DFT results

We ran LDA (VWN) on BiIn$_2$Pd$_2$ in P3m1 (using the Ni$_2$In$_2$Bi cell parameters) and found that its density of states within about 0.2 eV of the Fermi level is 0.424 states/eV per atom.
When C$_3$Hf$_2$Pb$_3$Sn$_2$ in R3m (at p = 4 GPa) is calculated with LDA, the density of states within about 0.2 eV of the Fermi level is 0.507 states/eV per atom.
We ran AM05 on GePdTi in P$\bar{6}$2m (using the TiCoGe cell parameters) and found that its density of states within about 0.2 eV of the Fermi level is 0.552 states/eV per atom.
We ran vdW-DF2 on AlBe$_4$Cu in F$\bar{4}$3m ((110) biaxial strain, ε = -4.5%) and found that its density of states within about 0.2 eV of the Fermi level is 0.142 states/eV per atom.
When NTiW in P3m1 (+1.5% [0001] uniaxial strain) is calculated with revTPSS, the density of states within about 0.2 eV of the Fermi level is 0.436 states/eV per atom and the mean Fermi velocity is 5.250 10⁵ m/s.
When Al$_2$NiRu in P4/mmm (uniaxially strained by -1.5% along [100], zero transverse strain) is calculated with r²SCAN, the density of states within about 0.2 eV of the Fermi level is 0.330 states/eV per atom and the mean Fermi velocity is 5.578 10⁵ m/s.
We ran PBE on Ta2Cu in P4/mmm and found that its density of states within about 0.2 eV of the Fermi level is 0.634 states/eV per atom and its mean Fermi velocity is 4.451 10⁵ m/s.
When CdPbSi in P6$_3$/mmc is calculated with PBEsol (remark: doubtful), the density of states within about 0.2 eV of the Fermi level is 0.461 states/eV per atom.
We ran r²SCAN on La$_2$Si$_3$Y$_2$ in P$\bar{6}$m2 (at p = 4.5 GPa) and found that its density of states within about 0.2 eV of the Fermi level is 0.860 states/eV per atom.
We ran PBEsol on Ti2VC3 in Immm (+1% biaxial strain in the (100) plane, other dimensions held) and found that its density of states within about 0.2 eV of the Fermi level is 0.337 states/eV per atom and its mean in-plane stress, positive in tension is 6.752 GPa.
We ran PBEsol on AlIn$_3$N$_2$Sb$_2$ in Pmm2 (-2.4% [010] uniaxial strain) and found that its density of states within about 0.2 eV of the Fermi level is 0.381 states/eV per atom, its energy relative to the unstrained cell is 2.592 meV/atom and its uniaxial stress, positive in tension is -1.393 GPa.
When HfN$_2$Zr in P$\bar{6}$m2 is calculated with PBEsol, the density of states within about 0.2 eV of the Fermi level is 0.260 states/eV per atom and the mean Fermi velocity is 4.789 10⁵ m/s.